Computed values

| compound | space group | method | result |
|---|---|---|---|
| ZnWO4 | I-4 | r²SCAN | maximum eigenvalue of the hole effective-mass tensor 32.5 m_e; splitting between the top two valence bands at the VBM 0.09 eV; minimum CB to CB+1 separation ΔE_min around the CBM 0.19 eV; minimum splitting between the top two valence bands near the VBM 0.00 eV |
| BeInF5 | C2/c | r2SCAN+rVV10 | maximum eigenvalue of the hole effective-mass tensor 11.82 m_e; splitting between the top two valence bands at the VBM 0.13 eV; minimum CB to CB+1 separation ΔE_min around the CBM 2.46 eV; minimum splitting between the top two valence bands near the VBM 0.04 eV; energy separation between the CBM and the opposite-spin conduction band edge 0.00 eV; absolute VBM offset between spin channels 0.00 eV |
| Pb₂Zn(BO₃)₂ | R-3 | r²SCAN | maximum eigenvalue of the hole effective-mass tensor 2.98 m_e; splitting between the top two valence bands at the VBM 0.62 eV; minimum CB to CB+1 separation ΔE_min around the CBM 1.16 eV; minimum splitting between the top two valence bands near the VBM 0.30 eV; energy separation between the CBM and the opposite-spin conduction band edge 0.00 eV; absolute VBM offset between spin channels 0.00 eV |
| IF5 | I4 | r²SCAN | maximum eigenvalue of the hole effective-mass tensor 28.12 m_e; splitting between the top two valence bands at the VBM 1.08 eV; minimum CB to CB+1 separation ΔE_min around the CBM 0.92 eV; minimum splitting between the top two valence bands near the VBM 0.92 eV |